crystal  system  method  remark  result
*CH3CH(CH2)NC(CH3)NCH(CH3)CH3 → *CH3CH(CH3)NC(CH3)NC(CH2)CH3 + *H on the Co/Si-terminated CoSi(100) facet  -  harmonic transition-state theory on optB88-vdW//rev-vdW-DF2  the same calculation in rev-vdW-DF2 missed its lab check on barriers; the barrier may be too low, as DFT didn't follow the whole path  log10 of the forward rate constant in s⁻¹ (200 °C) 4.4; log10 of the forward rate constant in s⁻¹ (300 °C) 5.9; log10 of the forward rate constant in s⁻¹ (400 °C) 7.0; log10 of the backward rate constant in s⁻¹ (300 °C, per site at unit coverages) 4.7
the reaction AlH(CH3)2Cl* + NiCl* → AlH(CH3)Cl* + Ni(CH3)Cl* on Al/Ni-terminated NiAl(110)  -  harmonic transition-state theory on r²SCAN+rVV10//rev-vdW-DF2  the same calculation in rev-vdW-DF2 missed its lab check on barriers; the path may rise further; only an estimate, as no saddle converged  log10 of the forward rate constant in s⁻¹ (200 °C, per site at unit coverages) 8.6; log10 of the forward rate constant in s⁻¹ (300 °C, per site at unit coverages) 9.2; log10 of the forward rate constant in s⁻¹ (400 °C, per site at unit coverages) 9.7; log10 of the backward rate constant in s⁻¹ (300 °C, per site at unit coverages) -1.6
elementary step CH2NH* + * → CHNH* + H* on Pt(111)  -  harmonic transition-state theory on optB88-vdW//rev-vdW-DF2  the same calculation in rev-vdW-DF2 missed its lab check on barriers  log10 of the forward rate constant in s⁻¹ (200 °C) 7.3; log10 of the forward rate constant in s⁻¹ (300 °C) 8.4; log10 of the forward rate constant in s⁻¹ (400 °C) 9.3; log10 of the backward rate constant in s⁻¹ (300 °C, per site at unit coverages) 5.0; log10 of the reaction probability per collision from the gas (300 °C) 0.0
the reaction cyclo[CH(SiCl2)CHCHCHCH]* → cyclo[CH(SiCl)CHCHCHCH]* + Cl* on Ru/Si-terminated CsCl-type RuSi(110)  -  harmonic transition-state theory on RPBE//rev-vdW-DF2  -  log10 of the forward rate constant in s⁻¹ (200 °C) 5.4; log10 of the forward rate constant in s⁻¹ (300 °C) 6.7; log10 of the forward rate constant in s⁻¹ (400 °C) 7.6; log10 of the backward rate constant in s⁻¹ (300 °C, per site at unit coverages) 8.5
the reaction SiF2I2* → SiFI2* + F* on Si-terminated hexagonal MoSi2(10-11)  -  harmonic transition-state theory on optB88-vdW//rev-vdW-DF2  the same calculation in rev-vdW-DF2 missed its lab check on barriers  log10 of the forward rate constant in s⁻¹ (200 °C) 3.5; log10 of the forward rate constant in s⁻¹ (300 °C) 5.1; log10 of the forward rate constant in s⁻¹ (400 °C) 6.2; log10 of the reaction probability per collision from the gas (300 °C) -6.6
CHNH2(ads) → CNH2(ads) + H(ads) on Si-terminated NbSi2(10-12)  -  harmonic transition-state theory on rev-vdW-DF2  this method missed its lab check on barriers; the surface itself rearranges  log10 of the forward rate constant in s⁻¹ (200 °C) 6.6; log10 of the forward rate constant in s⁻¹ (300 °C) 7.8; log10 of the forward rate constant in s⁻¹ (400 °C) 8.6; log10 of the backward rate constant in s⁻¹ (300 °C, per site at unit coverages) 6.3
dissociation of adsorbed CH2C(O)CHC(CH2)O into adsorbed CH2C(O)CHC(CH)O and H on N-precovered Rh(111) (4.0 N atoms per nm²)  lateral cell area: 1.01 nm²  harmonic transition-state theory on RPBE//rev-vdW-DF2  -  log10 of the forward rate constant in s⁻¹ (200 °C) 3.2; log10 of the forward rate constant in s⁻¹ (300 °C) 5.1; log10 of the forward rate constant in s⁻¹ (400 °C) 6.4; log10 of the backward rate constant in s⁻¹ (300 °C, per site at unit coverages) 9.9
surface reaction SiH3OC(CH3)(CHC(CH3)(O))_ads → acac_ads + SiH3_ads on Co(0001)  acac: acetylacetonate  harmonic transition-state theory on optB88-vdW//rev-vdW-DF2  the same calculation in rev-vdW-DF2 missed its lab check on barriers; a lower, chelated state may have been missed; the path may rise further; it probably has a faster way to split; only an estimate, as no saddle converged; further bonds break past the saddle  log10 of the forward rate constant in s⁻¹ (200 °C) 10.7; log10 of the forward rate constant in s⁻¹ (300 °C) 10.9; log10 of the forward rate constant in s⁻¹ (400 °C) 11.1
reaction iPr-amd* → CH3CH(CH2)NC(CH3)NCH(CH3)CH3* + H* on Al-terminated θ-CuAl2(001)  iPr-amd: N,N'-diisopropylacetamidinate  harmonic transition-state theory on r²SCAN+rVV10//rev-vdW-DF2  the same calculation in rev-vdW-DF2 missed its lab check on barriers  log10 of the forward rate constant in s⁻¹ (200 °C) -0.8; log10 of the forward rate constant in s⁻¹ (300 °C) 1.5; log10 of the forward rate constant in s⁻¹ (400 °C) 3.1; log10 of the backward rate constant in s⁻¹ (300 °C, per site at unit coverages) 3.4
step from cyclo[CCCHCHCHCH]* and O* (initial state) to cyclo[CCCCHCHCH]* and OH* (final state) on the Mo(321) facet  -  harmonic transition-state theory on optB88-vdW//rev-vdW-DF2  the same calculation in rev-vdW-DF2 missed its lab check on barriers; the barrier may be too low, as DFT didn't follow the whole path  log10 of the forward rate constant in s⁻¹ (200 °C, per site at unit coverages) -4.6; log10 of the forward rate constant in s⁻¹ (300 °C, per site at unit coverages) -1.6; log10 of the forward rate constant in s⁻¹ (400 °C, per site at unit coverages) 0.5; log10 of the backward rate constant in s⁻¹ (300 °C, per site at unit coverages) 4.6
reaction Ti(CH2)* → Ti* + CH2* on Si-terminated C54-TiSi2(111)  -  harmonic transition-state theory on optB88-vdW//rev-vdW-DF2  the same calculation in rev-vdW-DF2 missed its lab check on barriers; the saddle has no imaginary mode on a rigid slab  log10 of the forward rate constant in s⁻¹ (200 °C) 4.2; log10 of the forward rate constant in s⁻¹ (300 °C) 5.7; log10 of the forward rate constant in s⁻¹ (400 °C) 6.7; log10 of the backward rate constant in s⁻¹ (300 °C, per site at unit coverages) 8.4
elementary step CH2CHCHCH2O* + * → CH2CHCCH2O* + H* on Ru(10-15)  -  harmonic transition-state theory on optB88-vdW//rev-vdW-DF2  the same calculation in rev-vdW-DF2 missed its lab check on barriers  log10 of the forward rate constant in s⁻¹ (200 °C) 6.1; log10 of the forward rate constant in s⁻¹ (300 °C) 7.2; log10 of the forward rate constant in s⁻¹ (400 °C) 8.0; log10 of the backward rate constant in s⁻¹ (300 °C, per site at unit coverages) 7.1
elementary step CH3CH(CH3)OH* + * → CH3C(CH3)OH* + H* on Ir(111)  -  harmonic transition-state theory on r²SCAN+rVV10//rev-vdW-DF2  the same calculation in rev-vdW-DF2 missed its lab check on barriers  log10 of the forward rate constant in s⁻¹ (200 °C) 6.1; log10 of the forward rate constant in s⁻¹ (300 °C) 7.4; log10 of the forward rate constant in s⁻¹ (400 °C) 8.4; log10 of the backward rate constant in s⁻¹ (300 °C, per site at unit coverages) 4.6; log10 of the reaction probability per collision from the gas (300 °C) -0.4
bond scission in MoO(NH3)Cl* to give MoOCl* and NH3* on a β-Mo2N(001) slab terminated by Mo and N atoms  -  harmonic transition-state theory on rev-vdW-DF2  this method missed its lab check on barriers  log10 of the forward rate constant in s⁻¹ (200 °C) 7.1; log10 of the forward rate constant in s⁻¹ (300 °C) 8.2; log10 of the forward rate constant in s⁻¹ (400 °C) 8.9
RhCl* ⟶ Rh* + Cl* at the Si-terminated RhSi(011) surface (MnP structure, lattice constants b < a < c)  -  harmonic transition-state theory on RPBE//rev-vdW-DF2  -  log10 of the forward rate constant in s⁻¹ (200 °C) 10.0; log10 of the forward rate constant in s⁻¹ (300 °C) 10.4; log10 of the forward rate constant in s⁻¹ (400 °C) 10.7; log10 of the backward rate constant in s⁻¹ (300 °C, per site at unit coverages) 9.4
reaction Al(CH3)2Cl2* + Ti(CH3)Cl2* → Ti(CH3)2Cl2* + Al(CH3)Cl2* on the Al-terminated Al3Ti(110) surface  -  harmonic transition-state theory on rev-vdW-DF2  this method missed its lab check on barriers; close to its periodic image, so may depend on the cell's size; only an estimate, as no saddle converged  log10 of the forward rate constant in s⁻¹ (200 °C, per site at unit coverages) 3.5; log10 of the forward rate constant in s⁻¹ (300 °C, per site at unit coverages) 4.8; log10 of the forward rate constant in s⁻¹ (400 °C, per site at unit coverages) 5.8; log10 of the backward rate constant in s⁻¹ (300 °C, per site at unit coverages) 0.5
CH3CH(CH3)NCCH3(ads) → CH3C(CH3)NCCH3(ads) + H(ads) on Si-terminated CoSi2(111)  -  harmonic transition-state theory on rev-vdW-DF2  this method missed its lab check on barriers  log10 of the forward rate constant in s⁻¹ (200 °C) 1.0; log10 of the forward rate constant in s⁻¹ (300 °C) 3.0; log10 of the forward rate constant in s⁻¹ (400 °C) 4.4; log10 of the backward rate constant in s⁻¹ (300 °C, per site at unit coverages) 6.9
dissociation of adsorbed PH into adsorbed H and P on Al/Rh-terminated RhAl(110)  -  harmonic transition-state theory on RPBE//rev-vdW-DF2  -  log10 of the forward rate constant in s⁻¹ (200 °C) 10.6; log10 of the forward rate constant in s⁻¹ (300 °C) 11.1; log10 of the forward rate constant in s⁻¹ (400 °C) 11.5; log10 of the backward rate constant in s⁻¹ (300 °C, per site at unit coverages) 9.6
Al(C2H5)Cl2(ads) → Al(C2H5)Cl(ads) + Cl(ads) on Al-terminated RuAl(100)  -  harmonic transition-state theory on optB88-vdW//rev-vdW-DF2  the same calculation in rev-vdW-DF2 missed its lab check on barriers  log10 of the forward rate constant in s⁻¹ (200 °C) 7.9; log10 of the forward rate constant in s⁻¹ (300 °C) 8.8; log10 of the forward rate constant in s⁻¹ (400 °C) 9.4; log10 of the backward rate constant in s⁻¹ (300 °C, per site at unit coverages) 12.0; log10 of the reaction probability per collision from the gas (300 °C) 0.0
Ni(CH2CHCH2)(CH2CHCH)* → Ni(CH2CHCH2)* + CH2CHCH* on Ni-terminated δ-Ni2Si(100) (b < a < c)  -  harmonic transition-state theory on r²SCAN+rVV10//rev-vdW-DF2  the same calculation in rev-vdW-DF2 missed its lab check on barriers; the saddle has no imaginary mode on a rigid slab  log10 of the forward rate constant in s⁻¹ (200 °C) 7.9; log10 of the forward rate constant in s⁻¹ (300 °C) 8.7; log10 of the forward rate constant in s⁻¹ (400 °C) 9.3; log10 of the backward rate constant in s⁻¹ (300 °C, per site at unit coverages) 8.2
the reaction SiCl2CH2CHCH2* → CH2CHCH2* + SiCl2* on Si-terminated IrSi(011) (axes b < a < c)  -  harmonic transition-state theory on RPBE//rev-vdW-DF2  -  log10 of the forward rate constant in s⁻¹ (200 °C) 5.1; log10 of the forward rate constant in s⁻¹ (300 °C) 6.6; log10 of the forward rate constant in s⁻¹ (400 °C) 7.7; log10 of the backward rate constant in s⁻¹ (300 °C, per site at unit coverages) 3.6
HCN(ads) → CN(ads) + H(ads) on Si-terminated Mo3Si(110)  -  harmonic transition-state theory on RPBE//rev-vdW-DF2  -  log10 of the forward rate constant in s⁻¹ (200 °C) 6.4; log10 of the forward rate constant in s⁻¹ (300 °C) 7.7; log10 of the forward rate constant in s⁻¹ (400 °C) 8.6; log10 of the backward rate constant in s⁻¹ (300 °C, per site at unit coverages) 11.9; log10 of the reaction probability per collision from the gas (300 °C) -4.2
*Ti(NH2)F → *Ti(NH2) + *F on the N/Ti-terminated TiN(100) facet  -  harmonic transition-state theory on optB88-vdW//rev-vdW-DF2  the same calculation in rev-vdW-DF2 missed its lab check on barriers  log10 of the forward rate constant in s⁻¹ (200 °C) -6.1; log10 of the forward rate constant in s⁻¹ (300 °C) -2.6; log10 of the forward rate constant in s⁻¹ (400 °C) -0.1; log10 of the backward rate constant in s⁻¹ (300 °C, per site at unit coverages) 10.9
CH3CH2CH2CH2* → CH3CH2CH2CH* + H* on the Ni/Si-terminated NiSi(010) surface (lattice parameters b < a < c)  -  harmonic transition-state theory on RPBE//rev-vdW-DF2  -  log10 of the forward rate constant in s⁻¹ (200 °C) -1.7; log10 of the forward rate constant in s⁻¹ (300 °C) 0.9; log10 of the forward rate constant in s⁻¹ (400 °C) 2.7; log10 of the backward rate constant in s⁻¹ (300 °C, per site at unit coverages) 0.2
surface reaction Ta(HBr)(NH2)* → Ta(NH2)* + HBr* on the N termination of ε-phase TaN(10-11)  -  harmonic transition-state theory on r²SCAN+rVV10//rev-vdW-DF2  the same calculation in rev-vdW-DF2 missed its lab check on barriers  log10 of the forward rate constant in s⁻¹ (200 °C) 7.6; log10 of the forward rate constant in s⁻¹ (300 °C) 8.6; log10 of the forward rate constant in s⁻¹ (400 °C) 9.3; log10 of the backward rate constant in s⁻¹ (300 °C, per site at unit coverages) 7.3
surface reaction SiI2CH3(a) → CH3(a) + SiI2(a) over Si-terminated PtSi(011) (axes b < a < c)  -  harmonic transition-state theory on optB88-vdW//rev-vdW-DF2  the same calculation in rev-vdW-DF2 missed its lab check on barriers  log10 of the forward rate constant in s⁻¹ (200 °C) -1.6; log10 of the forward rate constant in s⁻¹ (300 °C) 1.0; log10 of the forward rate constant in s⁻¹ (400 °C) 2.8; log10 of the backward rate constant in s⁻¹ (300 °C, per site at unit coverages) -1.9
reaction SiH3OC(CH3)(CHC(CH3)(O))* → SiH2OC(CH3)(CHC(CH3)(O))* + H* on Sc/Si-terminated ScSi(010) (axes c < a < b)  -  harmonic transition-state theory on rev-vdW-DF2  this method missed its lab check on barriers; the program warned about an electronic state; a lower, chelated state may have been missed; it probably has a faster way to split  log10 of the forward rate constant in s⁻¹ (200 °C) 9.3; log10 of the forward rate constant in s⁻¹ (300 °C) 10.0; log10 of the forward rate constant in s⁻¹ (400 °C) 10.5
reaction Ti(N(CH3)2)2(Cp)* → Ti(N(CH3)2)2* + (Cp)* on Al-terminated γ-TiAl(110)  -  harmonic transition-state theory on rev-vdW-DF2  this method missed its lab check on barriers; the saddle has no imaginary mode on a rigid slab; DFT didn't follow the whole path  log10 of the forward rate constant in s⁻¹ (200 °C) 0.5; log10 of the forward rate constant in s⁻¹ (300 °C) 3.0; log10 of the forward rate constant in s⁻¹ (400 °C) 4.8; log10 of the backward rate constant in s⁻¹ (300 °C, per site at unit coverages) 5.2